DFT results

With DFT-r2SCAN, we obtain for MgCd2SeTe2 (space group Imm2) a lattice parameter a of 4.526 Å, a unit-cell edge length b of 4.517 Å, a lattice parameter c of 18.94 Å, a D_calc of 5.002 g/cc, an average nearest-neighbor distance of 2.724 Å and an avg. distance from Cd to its 4 NNs of 2.790 Å.
Calculations on Fr2AsCl5 (space group I4mm) (-0.75% biaxial strain in the (001) plane) with DFT-r2SCAN yield a lattice parameter a of 7.800 Å, a lattice parameter c of 9.640 Å, a D_calc of 3.954 g/cc, an average nearest-neighbor distance of 2.723 Å, a shortest Cl–neighbor distance in the first coordination shell of 2.214 Å and a first-shell Cl bond distance (max.) of 2.504 Å.